DFT results

tetragonal chromium titanium tantalum oxide (CrTiTaO6) [P4_2nm, tetragonal], (100) face, outermost layer 3 O, subsurface CrTiTa, from the bulk band edges by r2SCAN+U => VBM depth below vacuum 7.55 eV
diamond (carbon), substitutional Mg by HSE (remark: shallow levels aren't counted) => most positive stable net charge 1 e, most negative thermodynamically stable charge state -2 e